According to GGA-PBEsol, BiLiO3 in R-3c, No. 167 (remark: doubtful) has a directionally averaged hole effective mass (harmonic mean) of 2.643 m_e. According to GGA-PBEsol, SrFe2P4O14 in P-1 (-3% biaxial strain in the (001) plane) (remark: not the ground state; doubtful) has a directionally averaged hole effective mass (harmonic mean) of 1.521 m_e. At the GGA-PBEsol level, MgZnRh4O8 in F-43m shows a directionally averaged hole effective mass (harmonic mean) of 2.425 m_e. At the r²SCAN level, Pb4SSeTe2 in Pmm2, No. 25 (+0.8% equibiaxial strain in (010)) shows a directionally averaged hole effective mass (harmonic mean) of 0.130 m_e. At the SCAN level, TiSiO4 in P2, No. 3 (-1.2% uniaxial deformation along [010]) (remark: doubtful) shows a directionally averaged hole effective mass (harmonic mean) of 2.140 m_e. According to GGA-PBEsol, Ti3Sr2BaO9 in P4/mmm, No. 123 (remark: doubtful) has a directionally averaged hole effective mass (harmonic mean) of 1.169 m_e. At the GGA-PBEsol level, AlGaIn4P6 in P3m1, No. 156 shows a directionally averaged hole effective mass (harmonic mean) of 0.213 m_e, a VRH shear modulus G of 35.36 GPa, a Young's modulus (Voigt–Reuss–Hill average) of 91.07 GPa, a single-crystal elastic constant C11 of 120.9 GPa and a single-crystal elastic constant C12 of 49.99 GPa. According to rSCAN, Na3SbS4 in I-43m has a directionally averaged hole effective mass (harmonic mean) of 0.998 m_e. At the GGA-PBEsol level, a sheet of Ga6TeSe2S3 (+1.6% uniaxial strain along a shortest lattice vector, other dimensions held) (remark: doubtful) shows a directionally averaged hole effective mass (harmonic mean) of 0.283 m_e. At the SCAN level, Al5P2As2Sb in I-4m2 (on the lattice of Ga5P2As2Sb) (remark: doubtful) shows a directionally averaged hole effective mass (harmonic mean) of 0.407 m_e. According to DFT-LDA, GeTeO4 in Cmmm, No. 65 has a directionally averaged hole effective mass (harmonic mean) of 0.530 m_e. According to r²SCAN, AlInSb2 in P3m1, No. 156 has a directionally averaged hole effective mass (harmonic mean) of 0.143 m_e.